{"compound": "Bi₂KLiO₆", "space_group": "#155", "method": "PBEsol", "remark": "doubtful: the cell and its end members may not have kept one structure", "mixing enthalpy with respect to R3̄c LiBiO₃ and R3̄c KBiO₃ [meV per atom]": 67.24}